Simulation summary

Calculations on CaRuIrAs$_{2}$ (space group I$\bar{4}$m2) with PET-OMAD-S (machine-learned potential) yield an E$_{f}$ of -0.60 eV/atom.
Calculations on Mo2IrRh (space group Cmmm) with r2SCAN yield an E$_{f}$ of -0.25 eV/atom.
Calculations on Ga5Al3Sb8 (space group P3m1) with r2SCAN yield an E$_{f}$ of -0.23 eV/atom.
With MS-B86bl, we obtain for ZrNiGe (space group P6$_{3}$mc) an E$_{f}$ of -0.85 eV/atom.
Calculations on AlSc$_{2}$In$_{2}$N$_{5}$ (space group Imm2) with PBEsol yield an E$_{f}$ of -0.93 eV/atom.
With r2SCAN, we obtain for Al5P2AsSb2 (space group R3m) an E$_{f}$ of -0.46 eV/atom.
With LDA, we obtain for RhPt (space group R$\bar{3}$m) an E$_{f}$ of 0.00 eV/atom.
With r2SCAN+D3(BJ), we obtain for Ge2S3Se (space group P-3m1) an E$_{f}$ of -0.31 eV/atom.
With r2SCAN+SOC, we obtain for HfSc$_{2}$Cu$_{3}$Al$_{6}$ (space group C2/m) an E$_{f}$ of -0.39 eV/atom.
Calculations on Ba$_{2}$Zn$_{2}$PSbF$_{2}$ (space group P4mm) with PET-MAD-S 1.6 (machine-learned potential) yield an E$_{f}$ of -2.07 eV/atom.
Calculations on CsLiSe (space group P$\bar{6}$m2) with r2SCAN yield an E$_{f}$ of -1.34 eV/atom.
With PBEsol, we obtain for Ag$_{2}$MnPbSe$_{4}$ (space group I$\bar{4}$2m) (remark: doubtful: it relaxed to a cell whose proportions differ from the given one's by over 8%) an E$_{f}$ of -0.18 eV/atom.